PBEsol run on Cs4RbKBi2 in P-62m finished: DOS within ~0.4 eV of EF = 0.769 states/eV per atom